DFT results

When SnGeSi$_4$O$_{12}$ (#5) is calculated with DFT-PBE, the energy of mixing from GeSi2O6 and SnSi2O6 in the C2 structure is 3.446 meV/atom.